Task: estimate the MACE-MPA-0 (machine-learned potential) result for V_Ni (q = 0) (next to 1 Ni and 11 Pt) in Pt13Ni3 (space group No. 38) (32-atom cell, Ni-rich).
Answer: formation energy E_f 1.11 eV